At the r2SCAN meta-GGA level, B19 TiPt (space group Pmma) (-1% biaxial strain in the (001) plane) shows a density of states N(E) averaged over approximately EF ± 0.2 eV of 0.841 states/eV per atom, an average Fermi velocity of 3.824 10⁵ m/s, a strain-induced change in total energy of 4.033 meV atom⁻¹ and a half-trace of the in-plane stress tensor (compression negative) of -4.261 GPa.
At the r2SCAN meta-GGA level, Y2CoPtC (space group P4/mmm, no. 123) shows a ρλ along the c-axis of 7.247 10⁻¹⁶ Ω m².
At the HISS level, CaFe2Al3 (space group P4/mmm, no. 123) shows an atomic volume of 16.8 Å^3/atom.
According to r²SCAN+rVV10, SnGe3S4 (space group Pm) (+1.2% biaxial strain in the (001) plane) (remark: without LO-TO splitting) has a highest-frequency Γ mode without LO–TO splitting of 330 cm⁻¹.
At the rVV10 level, WZrS2Se2 (space group P3m1, no. 156) (+1.6% (0001) biaxial strain, out-of-plane dimension fixed) shows a calculated Eg of 0.00 eV.
According to r2SCAN meta-GGA, Li2BiSbO4 (space group P2/m, no. 10) has a mean bond length between the O site and its 6 nearest neighbours of 2.356 Å.
At the HSE06 hybrid DFT level, Mo2N (space group P63/mmc) shows a calculated Eg of 0.00 eV. Experiment gives Mo2N (phase not stated) a band gap of 0 eV (a metal, no gap).
At the Stillinger-Weber (force field) level, Hg4Zn2S3Se3 (space group P3m1, no. 156) shows a bulk modulus of 67 GPa.
According to rev-vdW-DF2, ZrAgGa2 (space group P4/mmm, no. 123) (at 4.5 GPa) has an atomic volume of 16.9 Å^3/atom.
At the N12 level, AgAl3 (space group C2/c, no. 15) (using the CuAl3 cell parameters) shows a density of states N(E) averaged over approximately EF ± 0.2 eV of 0.337 states/eV per atom.
At the DFT-LDA level, CaHgBr2 (space group R-3m, no. 166) shows an effective mass of electrons of 0.32 m0.
According to WC, YPd2Ge2 (space group I4/mmm, no. 139) has a ΔHf of -0.85 eV atom⁻¹.
At the PET-OMat-S (machine-learned potential) level, Y4Ir3Pd (space group P4/mmm, no. 123) shows a ΔHf of -0.85 eV atom⁻¹.
According to r2SCAN meta-GGA, AgPdP (space group F-43m) has an electron-phonon coupling parameter of 0.712 and a mean free path of electrons at 300 K of 4.031 nm.
According to DFT (PBEsol), RuCd2 (space group P4/mmm, no. 123) (using the RuIn2 cell parameters) has a density of states N(E) averaged over approximately EF ± 0.2 eV of 0.833 states/eV per atom, a Drude plasma energy ħω_p averaged over directions of 5.036 eV, a ħω_p,ab of 5.084 eV, an intraband plasma frequency ωp (E ∥ c) of 4.938 eV, a directionally averaged resistivity–mean free path product of 10.25 10⁻¹⁶ Ω m² and a product of resistivity and electron mean free path in the ab plane of 10.23 10⁻¹⁶ Ω m².
At the DFT (PBEsol) level, RbScSnBr6 (space group P312, no. 149) shows an atomic volume of 37.5 Å^3/atom.